Computed values

Calculations on orthorhombic Ni₄CoB₅ (Cmcm) with r2SCAN yield a shear modulus of 131.9 GPa and a Young's modulus of 343 GPa.